Computed values

Q: What does r2SCAN+rVV10 give for La3SnS2 [Immm]?
A: The normalized first moment of the occupied Sn 5p projected density of states about EF is -1.46 eV, the per-atom electron population of the occupied S(3p) states is 4.6 and the normalized first moment of the occupied S 3p projected density of states about EF is -4.28 eV.

Task: estimate the r2SCAN+rVV10 result for C4H9Cl3Sn [P21/m] (remark: elastically unstable).
Answer: single-crystal elastic constant C44 -0.1 GPa, single-crystal elastic constant C55 4.2 GPa, single-crystal elastic constant C66 3.3 GPa, single-crystal elastic constant C15 1.2 GPa, single-crystal elastic constant C25 0.3 GPa and single-crystal elastic constant C35 -2.3 GPa

Task: estimate the r2SCAN+U result for MnCr2MoO8 [Cmmm].
Answer: mean net atomic charge of Mn from Bader analysis 2.03 e, mean net atomic charge of Cr from Bader analysis 2.01 e, mean net atomic charge of Mo from Bader analysis 2.72 e and mean net atomic charge of O from Bader analysis -1.10 e

Task: estimate the DFT-r2SCAN result for YTaIr [Imma].
Answer: per-atom electron population of the occupied Y(4d) states 2.2, normalized first moment of the occupied Y 4d projected density of states about EF -2.09 eV, per-atom electron population of the occupied Ta(5d) states 4.0, normalized first moment of the occupied Ta 5d projected density of states about EF -2.20 eV, per-atom electron population of the occupied Ir(5d) states 7.9 and normalized first moment of the occupied Ir 5d projected density of states about EF -3.17 eV

Task: estimate the r2SCAN+rVV10 result for C16H10CdN6S2 [P-1].
Answer: pressure derivative of the band gap 2.9 meV/GPa, computed ∂Eg/∂(ln V) -0.05 eV, computed aV (lowest direct gap) 0.09 eV and bulk modulus −V(∂P/∂V) 15.7 GPa

Q: What does DFT-r2SCAN give for Mn6CoNi [P4/mmm]?
A: The unscreened Drude plasma energy is 3.25 eV, the energy of the lowest plasmon mode is 13.02 eV, the solar absorptance of an opaque sample is 41 %, the fraction of daylight transmitted by a 10-nm-thick film is 14 % and the ⟨ε2^inter⟩ (800–2500 nm) is 27.

Q: What does DFT-r2SCAN give for Sr2Pt3AlGe4 [P-4m2]?
A: The interband contribution to ε2 at 0.5 eV is 74, the interband contribution to ε2 at 0.75 eV is 37, the interband contribution to ε2 at 1 eV is 25, the interband contribution to ε2 at 1.25 eV is 18, the interband contribution to ε2 at 1.5 eV is 18 and the interband contribution to ε2 at 2 eV is 11.

Task: estimate the DFT-r2SCAN result for hcp scandium [P63/mmc].
Answer: heat of formation 0.0 eV atom⁻¹

Task: estimate the DFT-r2SCAN result for Mg5Rh2 [R-3m].
Answer: density of states at the Fermi level 0.25 per eV per atom

Q: What does DFT-r2SCAN give for Y2ScZrO [P4/mmm]?
A: The principal EFG component Vzz at the Zr site is -7.21 ×10²¹ V/m², the quadrupole asymmetry parameter for zirconium is 0.00, the magnitude of the Zr quadrupole coupling constant is 30.7 MHz, the highest ν_NQR(Zr) is 9.21 MHz, the principal EFG component Vzz at the O site is -0.88 ×10²¹ V/m² and the quadrupole asymmetry parameter for oxygen is 0.00.

Q: What does DFT-r2SCAN give for SrAgP [P63/mmc]?
A: The conduction-band density-of-states effective mass is 0.91 mₑ, the effective DOS Nc (T = 300 K) is 2.2e+19 cm^-3, the energy separation to the next conduction band is 0.01 eV, the effective mass of a hole (m*h) is 0.20 mₑ, the hole DOS mass mdh is 0.40 mₑ and the valence-band effective DOS at 300 K is 6.4e+18 cm^-3.

Q: What does r2SCAN+rVV10 give for KScUSe5 [Cmcm]?
A: The mean net atomic charge of K from Bader analysis is 0.82 e, the mean net atomic charge of Sc from Bader analysis is 1.80 e, the mean net atomic charge of U from Bader analysis is 1.94 e and the mean net atomic charge of Se from Bader analysis is -0.91 e.

Task: estimate the DFT-r2SCAN result for Li2ZnSnF6 [R3].
Answer: conduction-band density-of-states effective mass 0.79 mₑ, effective DOS Nc (T = 300 K) 1.8e+19 cm^-3, energy separation to the next conduction band 2.85 eV, effective mass of a hole (m*h) 2.5 mₑ, hole DOS mass mdh 13 mₑ and valence-band effective DOS at 300 K 1.2e+21 cm^-3

Task: estimate the r2SCAN+U result for CuRh3O6 [Cmmm].
Answer: total magnetic moment per atom 0.0 μB/atom

Q: What does DFT-r2SCAN give for Zr5Fe4Ag [P4/mmm]?
A: The unscreened Drude plasma energy is 3.28 eV, the lowest of the three principal unscreened plasma energies is 1.96 eV, the energy of the lowest plasmon mode is 14.39 eV, the solar absorptance of an opaque sample is 42 %, the fraction of daylight transmitted by a 10-nm-thick film is 22 % and the width of the photon-energy range with hyperbolic dispersion is 0.00 eV.

Task: estimate the DFT-r2SCAN result for Zr3PtAl3 [Cmcm].
Answer: real part ε1 of the complex permittivity for 633 nm light -0.21 and imaginary part of the relative permittivity at 633 nm 17